freestanding (-111)-oriented monoclinic Hf<sub>0.5</sub>Zr<sub>0.5</sub>O<sub>2</sub> (P21/c) thin film with a thickness of 6 cation layers, Hf and Zr in alternate planes, 2×1 cell, bare, doped with 2 Y for Hf and 1 O vacancy per 88 Å² cell, dopants in the outermost cation layer
functional: one-shot HSE06 on r2SCAN+rVV10 orbitals and geometries
remark: not checked against measurements
solution energy (taking up bixbyite Y2O3 and giving off monoclinic HfO2): -0.386 eV per Y

substrate-free TiO<sub>2</sub> film (tetragonal rutile, P42/mnm) with (110) orientation and 6 layers of cations, 2×1, no adsorbates, 2 Y_Ti + 1 V_O / 38 Å², dopants mid-film
functional: r2SCAN on r2SCAN+rVV10 geometries
remark: not checked against measurements
solution energy (taking up bixbyite Y2O3 and giving off rutile TiO2): 0.809 eV per Y
magnitude of the change on doping in the vacuum-level step: 0.66 eV